Compound, Case, Method, Remark, Result
"HfO2(-111) (monoclinic, fluorinated, F coverage 18.3 nm⁻²)", "surface O atom (bonded to 3 Hf; 4.7 Å below the adsorbate-free surface's top heavy atom; one of 2 alike) beside intact adsorbed TaCl5, areal coverage of 0.76 per square nanometer", r2SCAN ΔSCF on r2SCAN+rVV10 geometries, "its lab check passed, but had no case like this; the surface is metastable, as it has a lower form; partly dissociated, with a bond stretched by over 18%; a bond of the surface opens", "core-level O 1s binding energy (from the vacuum level of the adsorbate-free surface, calibrated to one measured line) 537.39 eV; core-level O 1s binding-energy shift (relative to the substrate's own line) -0.45 eV; initial-state part of the O 1s shift (relative to the substrate's own line) -0.33 eV; final-state (screening) part of the O 1s shift (relative to the substrate's own line) -0.12 eV"
alpha-quartz SiO2, "vacancy–C defect pair (V_O–C_O), total magnetic moment 1 μB for q = -1 and 0 μB for q = -2", DD-r2SCAN, such values missed their lab check, vertical emission energy if radiative (electron capture at charge -1) 0.76 eV; vertical photoionization energy (electron release from charge -2) 3.96 eV; vertical emission energy if radiative (hole capture at charge -2) 6.62 eV; vertical photoionization energy (hole release from charge -1) 9.82 eV